Computed values

A recoiling As atom in AlAs in F-43m (bonded to 4 Al, 144-atom cell at 0 K, kicked along [-0.2 -1 -0.57], 29° from pointing at a bonded neighbour, on a line that passes 1.2 Å from the Al atom 2.1 Å ahead) was studied in r2SCAN molecular dynamics, where its maximum displacement of the primary knock-on atom after a recoil of 6.91 eV equals 1.43 Å, its maximum displacement of the primary knock-on atom after a recoil of 8.29 eV equals 1.66 Å, its maximum displacement of the primary knock-on atom after a recoil of 9.95 eV equals 1.96 Å, its maximum displacement of the primary knock-on atom after a recoil of 11.9 eV equals 2.40 Å, its maximum displacement of the primary knock-on atom after a recoil of 14.3 eV equals 3.11 Å and its maximum displacement of the primary knock-on atom after a recoil of 17.2 eV equals 3.52 Å. A knocked-on antimony atom in GaSb (gallium antimonide) in F-43m (struck atom bonded to 4 Ga, 144 atoms per cell, 0 K, momentum transfer along [0.32 -0.48 1], 26° off the direction to a bonded atom, Ga lying 2.4 Å downrange at a lateral offset of 1.2 Å) was studied in r2SCAN molecular dynamics, where its maximum displacement of the primary knock-on atom after a recoil of 6.91 eV equals 1.35 Å, its maximum displacement of the primary knock-on atom after a recoil of 8.29 eV equals 1.58 Å, its maximum displacement of the primary knock-on atom after a recoil of 9.95 eV equals 1.91 Å, its maximum displacement of the primary knock-on atom after a recoil of 10.9 eV equals 2.16 Å and its maximum displacement of the primary knock-on atom after a recoil of 11.9 eV equals 2.50 Å. Within r2SCAN molecular dynamics, a recoiling Se atom in WSe2 (2H polytype, bonded to 3 W, 150-atom cell at 0 K, at r2SCAN+rVV10's lattice, kicked about 3° off [10-10], 65° from pointing at a bonded neighbour, on a line that passes 1.5 Å from the W atom 3.9 Å ahead) is found to have a maximum displacement of the primary knock-on atom after a recoil of 6.91 eV of 1.36 Å, a maximum displacement of the primary knock-on atom after a recoil of 9.95 eV of 1.74 Å, a maximum displacement of the primary knock-on atom after a recoil of 11.9 eV of 2.05 Å, a maximum displacement of the primary knock-on atom after a recoil of 14.3 eV of 2.44 Å, a maximum displacement of the primary knock-on atom after a recoil of 17.2 eV of 2.82 Å and a maximum displacement of the primary knock-on atom after a recoil of 20.6 eV of 3.21 Å. A knocked-on nitrogen atom in GaN (gallium(III) nitride) in P63mc (WZ, PKA coordinated by 4 Ga, 192 atoms, 0 K, [0.11 0.08 -0.19 -1] recoil, 10° to a PKA→bonded neighbor vector, impact parameter b = 0.3 Å for Ga 1.9 Å downrange) was studied in r2SCAN molecular dynamics, where its maximum displacement of the primary knock-on atom after a recoil of 32.6 eV equals 4.40 Å and its maximum displacement of the primary knock-on atom after a recoil of 35.7 eV equals 4.59 Å. A knocked-on oxygen atom in HfO2 (hafnia) (m-phase (baddeleyite), a < b < c, β = 99°, 4 hafnium neighbours, supercell of 192 atoms at 0 K, launched along [1 0.58 -0.25], 31° from pointing at a bonded neighbour, closest approach of the path line 1.0 Å to the O atom 2.8 Å ahead) was studied in r2SCAN molecular dynamics, where its maximum displacement of the primary knock-on atom after a recoil of 35.7 eV equals 4.52 Å. A recoiling C atom in SiC in F-43m (bonded to 4 Si, 184-atom cell at 0 K, kicked along [-0.2 -1 -0.57], 29° from pointing at a bonded neighbour, on a line that passes 0.9 Å from the Si atom 1.6 Å ahead) was studied in r2SCAN molecular dynamics, where its maximum displacement of the primary knock-on atom after a recoil of 35.7 eV equals 2.62 Å, its maximum displacement of the primary knock-on atom after a recoil of 42.8 eV equals 2.53 Å, its maximum displacement of the primary knock-on atom after a recoil of 51.4 eV equals 2.61 Å, its maximum displacement of the primary knock-on atom after a recoil of 61.6 eV equals 2.72 Å, its maximum displacement of the primary knock-on atom after a recoil of 74 eV equals 2.87 Å and its maximum displacement of the primary knock-on atom after a recoil of 81 eV equals 5.17 Å. Within r2SCAN molecular dynamics, a recoiling N atom in BN in F-43m (bonded to 4 B, 184-atom cell at 0 K, kicked along [0.17 -1 0.01], 48° from pointing at a bonded neighbour, on a line that passes 0.6 Å from the N atom 3.6 Å ahead) is found to have a maximum displacement of the primary knock-on atom after a recoil of 11.9 eV of 0.94 Å, a maximum displacement of the primary knock-on atom after a recoil of 17.2 eV of 1.23 Å, a maximum displacement of the primary knock-on atom after a recoil of 20.6 eV of 1.44 Å, a maximum displacement of the primary knock-on atom after a recoil of 24.8 eV of 1.82 Å, a maximum displacement of the primary knock-on atom after a recoil of 27.1 eV of 2.00 Å and a maximum displacement of the primary knock-on atom after a recoil of 29.7 eV of 3.16 Å. A knocked-on sulfur atom in MoS2 (molybdenum disulphide) (2H, 3-fold Mo-coordinated PKA, 150 atoms, T = 0 K, r2SCAN+rVV10 lattice constants, PKA direction [0.8 -1 0.2 -0.14] at 60° to a bond, impact parameter 1.4 Å on the S atom 2.8 Å ahead) was studied in r2SCAN molecular dynamics, where its maximum displacement of the primary knock-on atom after a recoil of 6.91 eV equals 1.64 Å, its maximum displacement of the primary knock-on atom after a recoil of 8.29 eV equals 2.90 Å, its maximum displacement of the primary knock-on atom after a recoil of 9.95 eV equals 3.37 Å, its maximum displacement of the primary knock-on atom after a recoil of 11.9 eV equals 3.83 Å, its maximum displacement of the primary knock-on atom after a recoil of 13.1 eV equals 5.89 Å and its maximum displacement of the primary knock-on atom after a recoil of 14.3 eV equals 5.80 Å.